First-principles data

We ran r2SCAN on r2SCAN+rVV10 geometries on a free-standing rutile (P42/mnm) GeO$_2$(110) slab with 6 cation layers (bare 2×1 supercell of 36 Å² with 2 Sc substituting for Ge and 1 O vacancy, dopants in cation layer 2 from the surface) (remark: the same calculation in r2SCAN+rVV10 missed its lab check) and found that its segregation energy from the film center, negative if favorable is -0.237 eV per Sc.
We ran one-shot HSE06 on r2SCAN+rVV10 orbitals and geometries on a substrate-free HfO$_2$ film with a thickness of 6 cation layers, cut parallel to the (100) plane of the polar Pca21 crystal (polar c axis, 1×2 surface cell (51 Å²), unpassivated, 2 Sc_Hf + 1 V_O per cell, Sc in the surface cation layer) (remark: the same calculation in r2SCAN+rVV10 missed its lab check; the doped film is only metastable with the dopants in the middle; includes a rearrangement of a face with the dopants in the middle) and found that its segregation energy from the film center, negative if favorable is -0.596 eV per Sc.
We ran one-shot HSE06 on r2SCAN+rVV10 orbitals and geometries on a substrate-free Hf$_{0.5}$Zr$_{0.5}$O$_2$ film with a thickness of 6 cation layers, cut parallel to the (001) plane of the polar Pca21 crystal (c polar axis, Hf and Zr ordered in alternate planes, 1×2 lateral cell, 2 pairs of OH⁻ (positive face) and H⁺ (negative face), 2 Sc at Hf sites plus 1 O vacancy per 53 Å² cell, dopants in the surface cation layer of the negative face) (remark: the same calculation in r2SCAN+rVV10 missed its lab check; includes a rearrangement of a face with the dopants in the middle) and found that its segregation energy from the film center, negative if favorable is -0.335 eV per Sc.